DFT results

HSE06 predicts that a neutral vacant Pt site in Pt2Pd8Sn (P-1) (33-atom simulation cell) has a density of states within about 0.4 eV of the Fermi energy of 0.824 states/eV per atom.